interstitial H near the interface of nitrided SiO2 on 4H-SiC(11-20), 3.8 Å into the 4H-SiC from interface 2, bonded to 1 C + 1 Si at charge +1, bonded to 3 Si at charge -1
functional: TASK
remark: one site in one model; a metastable level in HSE06; the same calculation in HSE06 missed its lab check
+1/0 trap level above the valence band edge of 4H-SiC: 2.28 eV
0/-1 trap level above the valence band edge of 4H-SiC: 0.68 eV